Crystal & Symmetry & System & Functional & Remark & Result \\
\hline
TiAg2Cu3Al4 & Cm & neutral Ag vacancy (13-fold site), 30-atom cell, from the pure elements & DFT-PBEsol & - & formation energy 0.58 eV \\
Fe5GaP & P4/mmm & Mn substituting for Fe (12-fold site), 1 in 20 & DFT-PBEsol & - & substitution energy 0.13 eV \\
AsTe₂ & C2/m & - & DFT (r2SCAN) & - & shortest distance between two atoms 2.594 Å \\
Ti₃Ni₂Si₄ & C2/m & (001) slab, 13.6 Å film & AM05 & doubtful: it includes the strain energy of another functional's geometry & surface energy 1.79 J/m² \\
CaHfO₃ & R-3 & - & SevenNet-0 (machine-learned potential) & - & volume 13.8 Å³ per atom \\
MgZr₃Co₂ & P4/mmm & (110) slab, 8.6 Å film & hybrid DFT (HSE06) & doubtful & work function 3.61 eV \\
Cu₄InSn₂Bi & Pmm2 & - & DFT (r2SCAN) & - & transverse speed of sound in a polycrystal 2.005 km/s; elastic Debye temperature 249.5 K \\
RbAgH₂Br₄ & I222 & (010) slab, 4.0 Å film & TASK & - & ionization energy 6.15 eV \\
RbTlS & R3m & neutral H interstitial, 36-atom cell & DFT (r2SCAN) & - & net spin moment of the cell 1 μB; largest spin moment on one atom 0.125 μB \\
WMo₂Si₆ & Fmmm & (001) slab, 20.3 Å film & DFT-PBEsol & - & work function 4.21 eV \\
Rh₅Al & Cmmm & - & DFT-PBEsol & - & density of states within about 0.4 eV of the Fermi level 1.127 states/eV per atom \\
Ba₄SnS₅ & I4/m & - & TASK & doubtful & reflectance at 589 nm 19.04 %; extinction coefficient at 589 nm 0.002 \\
TmAl₃ & Pm-3m & - & DFT (r2SCAN) & - & density of states within about 0.2 eV of the Fermi level 1.723 states/eV per atom; mean Fermi velocity 1.667 10⁵ m/s; spin polarisation near the Fermi level -83.64 %; largest spin moment on one atom 1.548 μB \\
Mn₂Pt₅Zn & - & (100) slab, about 8 Å thick ({110} on the underlying cubic axes), with Cr for the outermost Mn & hybrid DFT (HSE06) & - & magnetic moment 1.15 μB per atom \\
MgZn3S2Te2 & Pm & neutral Mg-on-Zn antisite (site 1 of 3), 32-atom cell, from the pure elements & DFT (LDA) & - & formation energy -0.73 eV \\
Mg2HfIn & P4/mmm & neutral In-on-Mg antisite, 32-atom cell & DFT (r2SCAN) & - & mean outward shift of the defect site's first shell of neighbours 0.007 Å; largest shift of a host atom 0.064 Å \\